- non-crystalline 29Ga2O3-45.2SnO2-25.8ZnO (mol%): r²SCAN+rVV10 (remark: a learned potential made the glass) phonon heat capacity C_v(100 K) in the harmonic approximation 0.184 J g⁻¹ K⁻¹, phonon heat capacity C_v(150 K) in the harmonic approximation 0.274 J g⁻¹ K⁻¹, phonon heat capacity C_v(200 K) in the harmonic approximation 0.345 J g⁻¹ K⁻¹, phonon heat capacity C_v(250 K) in the harmonic approximation 0.398 J g⁻¹ K⁻¹, phonon heat capacity C_v(300 K) in the harmonic approximation 0.437 J g⁻¹ K⁻¹, phonon heat capacity C_v(400 K) in the harmonic approximation 0.487 J g⁻¹ K⁻¹
- non-crystalline Hf0.91Sc0.09O1.757N0.132: r²SCAN+rVV10 (remark: a learned potential made the glass) phonon heat capacity C_v(100 K) in the harmonic approximation 0.116 J g⁻¹ K⁻¹, phonon heat capacity C_v(150 K) in the harmonic approximation 0.173 J g⁻¹ K⁻¹, phonon heat capacity C_v(200 K) in the harmonic approximation 0.219 J g⁻¹ K⁻¹, phonon heat capacity C_v(250 K) in the harmonic approximation 0.252 J g⁻¹ K⁻¹, phonon heat capacity C_v(300 K) in the harmonic approximation 0.277 J g⁻¹ K⁻¹, phonon heat capacity C_v(400 K) in the harmonic approximation 0.309 J g⁻¹ K⁻¹